Computed values

## cadmium beryllium telluride CdBe4Te5 (Imm2, orthorhombic)
r2SCAN+rVV10 results
enthalpy of formation: -0.44 eV/atom

## strontium lanthanum tantalum oxide Sr2LaTaO6 (P21/c, monoclinic)
r2SCAN results
enthalpy of formation: -3.37 eV/atom